Computed values

[r2SCAN meta-GGA] Mg5Y [Cmmm], sheared by +2.4% between the [001] and [100] axes: mean density of states in a window of roughly ±0.2 eV centred on EF = 0.547 states/eV per atom, E_strained − E_unstrained = 1.439 meV/atom, τ = 0.803 GPa
[r2SCAN+D3(BJ)] Ba2IrCu [R3m]: mean density of states in a window of roughly ±0.2 eV centred on EF = 0.466 states/eV per atom
[SCAN] Y3Sb2Se [P-3m1]: mean density of states in a window of roughly ±0.2 eV centred on EF = 0.287 states/eV per atom
[N12] ScPb [Cmcm]: mean density of states in a window of roughly ±0.2 eV centred on EF = 0.658 states/eV per atom, mean magnitude of the group velocity on the Fermi surface = 3.965 10⁵ m/s
[MS-B86bl] TiFeCoSi [F-43m], -0.75% (001) biaxial strain: mean density of states in a window of roughly ±0.2 eV centred on EF = 0.434 states/eV per atom, mean magnitude of the group velocity on the Fermi surface = 2.515 10⁵ m/s, spin polarisation near the Fermi level = 100 %, highest spin magnetic moment among all atomic sites = 0.688 μB, E_strained − E_unstrained = 1.151 meV/atom, mean in-plane stress (negative in compression) = -1.920 GPa
[HSE06 hybrid DFT] LuNi2B2C [I4/mmm], +1.5% uniaxial strain along [001], other dimensions held: mean density of states in a window of roughly ±0.2 eV centred on EF = 0.417 states/eV per atom, E_strained − E_unstrained = 1.915 meV/atom, σ (uniaxial, tension positive) = 4.364 GPa
[HSE06 hybrid DFT] MgZr2N [R3m]: mean density of states in a window of roughly ±0.2 eV centred on EF = 0.446 states/eV per atom, mean magnitude of the group velocity on the Fermi surface = 4.193 10⁵ m/s
[DFT (PBEsol)] MoCu2Ni [P4/mmm]: mean density of states in a window of roughly ±0.2 eV centred on EF = 1.580 states/eV per atom, mean magnitude of the group velocity on the Fermi surface = 2.354 10⁵ m/s, C11 = 245.2 GPa, C12 = 248.7 GPa, C13 = 153.8 GPa, C33 = 258.9 GPa
[N12] TlCu2Bi [Pmmn]: mean density of states in a window of roughly ±0.2 eV centred on EF = 0.381 states/eV per atom
[DFT-LDA] MoCr7 [I4/mmm], -2% (001) biaxial strain: mean density of states in a window of roughly ±0.2 eV centred on EF = 0.759 states/eV per atom
[DFT (PBEsol)] Nb2Cu [P21/m], using the V2Cu cell parameters: mean density of states in a window of roughly ±0.2 eV centred on EF = 0.520 states/eV per atom
[WC] InB2P2Sb [P3m1]: mean density of states in a window of roughly ±0.2 eV centred on EF = 0.141 states/eV per atom